{"formula": "(014) Mn4Pt10ZnGe surface", "sg": "P2/m, #10", "xc": "r²SCAN", "work function φ [eV]": 5.01}
{"formula": "(130) BaYCuSe3 surface", "sg": "Cmcm, #63", "xc": "r2SCAN+rVV10", "surface energy per unit area [J m⁻²]": 0.59}
{"formula": "ScSeS", "sg": "C2/m, #12", "xc": "r2SCAN+rVV10", "total magnetic moment per atom [Bohr magnetons per atom]": 0.00}
{"formula": "Sc7Pd2Te2", "sg": "Imm2, #44", "xc": "r²SCAN", "remark": "the magnetic order is undecided", "maximum local moment m_max [Bohr magnetons]": 0.10, "magnetisation μ0M [T]": 0.04, "magnitude of the spin polarisation of the Fermi-level density of states [%]": 3, "energy of the lowest non-ferromagnetic order relative to the ferromagnetic state [meV per magnetic atom]": 1}
{"formula": "Na5BaI7", "sg": "Cmcm, #63", "xc": "r2SCAN+rVV10", "mass density [g/cm^3]": 4.12, "decomposition energy (negative if stable) [meV per atom]": 10, "crystal binding energy relative to isolated atoms [eV per atom]": 3.00}
{"formula": "β-NaFeO2-type ZnGeN2", "case": "neutral Zn vacancy (V_{Zn})", "xc": "r2SCAN+rVV10", "change in net magnetic moment per vacancy [Bohr magnetons]": 2}
{"formula": "(0001) Na8Tl7PbNi8F48 surface", "sg": "P312, #149", "xc": "r²SCAN", "remark": "may be polar", "surface energy per unit area [J m⁻²]": 0.40}
{"formula": "Sr3GaN3", "sg": "P63/m, #176", "xc": "r2SCAN+rVV10", "compression modulus [GPa]": 71}
{"formula": "Ca3HfSi2O9", "sg": "P21/c, #14", "xc": "HSE06", "computed bandgap [eV]": 6.44}
{"formula": "TlAgTe", "sg": "Pnma, #62", "xc": "DD-r2SCANH with spin-orbit coupling", "offset of the lowest direct gap above the band gap computed with DD-r²SCANH [eV]": 0.11}
{"formula": "Sb4Te2S", "sg": "R-3m, #166", "xc": "r²SCAN", "mean atomic volume [A^3/atom]": 32.2}
{"formula": "(100) Pb7In16TiO40 surface", "sg": "Fmm2, #42", "xc": "r²SCAN", "surface energy per unit area [J m⁻²]": 0.83}
{"formula": "Sc4RhIn3", "sg": "P4/mmm", "case": "neutral Sc vacancy, Sc-rich", "xc": "r²SCAN", "E_form [eV]": 1.57}
{"formula": "Ca2Rh3Si5", "sg": "Ibam", "case": "(121) surface", "xc": "r²SCAN", "surface energy per unit area [J m⁻²]": 1.36}
{"formula": "Hg2CdSe2S", "sg": "Cmc21, #36", "xc": "the study of doping limits (r2SCAN+rVV10, against HSE06's band edges)", "upper limit of the Fermi level under n-type doping, measured down from the CBM [eV]": -0.77, "p-type Fermi-level pinning energy above the valence-band maximum [eV]": 0.03, "larger of the n-type and p-type doping limits [eV]": 0.03}
{"formula": "VZn2", "sg": "I4/mmm, #139", "xc": "r²SCAN", "G-modulus [GPa]": 54, "E-modulus [GPa]": 140}
{"formula": "LaPt3Ga2", "sg": "P6/mmm, #191", "case": "neutral Ga vacancy (V_{Ga}), gallium chemical potential at its upper limit", "xc": "r²SCAN", "E_form [eV]": 1.32}
{"formula": "AgZr15O32", "sg": "P1, #1", "xc": "HSE06", "computed bandgap [eV]": 1.70}
{"formula": "Zr15SiO32", "sg": "P1, #1", "xc": "r²SCAN", "mean atomic volume [A^3/atom]": 11.7}
{"formula": "CuGe12Si16P3", "sg": "P1, #1", "xc": "r2SCAN, harmonic", "r2SCAN frequency of the lowest optical mode at Γ (negative values denote imaginary frequencies) [cm-1]": 79, "frequency of the top phonon branch at Γ at the r2SCAN level, ignoring LO-TO splitting [cm-1]": 500, "ω_min at cell-doubling q-points (r2SCAN, negative if imaginary) [cm-1]": 52, "r2SCAN most negative phonon frequency (0 if no imaginary modes) [cm-1]": 0, "phonon cutoff frequency from r2SCAN [cm-1]": 500, "phonon DOS centroid (r2SCAN) [cm-1]": 271}
{"formula": "α-CuAlCl4", "xc": "TASK", "excess of the minimum direct energy gap over Eg (DFT, TASK functional) [eV]": 0.11}
{"formula": "LaRh3", "sg": "P63/mmc, #194", "xc": "r²SCAN", "mass density [g/cm^3]": 10.28, "decomposition energy (negative if stable) [meV per atom]": -5, "crystal binding energy relative to isolated atoms [eV per atom]": 5.60, "D(EF) [per eV per atom]": 0.86}
{"formula": "LiPd6Pt", "sg": "Fm-3m, #225", "xc": "r²SCAN", "remark": "the magnetic order is undecided", "total magnetic moment per atom [Bohr magnetons per atom]": 0.16}
{"formula": "GaZr4N3", "sg": "P63/mmc, #194", "case": "dilute Mg solute", "xc": "r²SCAN", "enthalpy of solution of Mg [eV]": 0.28, "Mg dissolution enthalpy under solute-saturated conditions [eV]": 0.28, "Mg-induced volume change per dopant atom [Å3]": -3.1}